{"compound": "uncovered (0001) face of ruthenium", "system": "surface Ru atom (bonded to 9 Ru, and to 2 C and Ru of the adsorbate; 0.2 Å above the adsorbate-free surface's top heavy atom; one of 2 alike) beside intact adsorbed tricarbonyl(1,3-cyclohexadiene)ruthenium, coverage = 0.99/nm2", "method": "r²SCAN+rVV10", "remark": "at best metastable, as a reacted form is lower", "shortest Ru–Ru bond length [angstrom]": 2.68, "length of the longest ruthenium–ruthenium bond [angstrom]": 2.79, "minimum substrate–adsorbate bond length d(Ru–C) [angstrom]": 2.25, "longest Ru–C bond length to the adsorbate [angstrom]": 2.35, "bond length from surface Ru to adsorbate Ru [angstrom]": 2.77}